PET-OMat-S (machine-learned potential) gives Al$_2$FeRu (space group Fm$\bar{3}$m) a K$_0$ of 186 GPa. r2SCAN meta-GGA gives Pb4Si4Ge5C3 (space group Imm2) (remark: doubtful: the cell and its end members may not have kept one structure) an excess enthalpy over a mechanical mixture of Amm2 PbSiGe$_2$ and Amm2 PbSiC$_2$ of 119.7 meV atom⁻¹.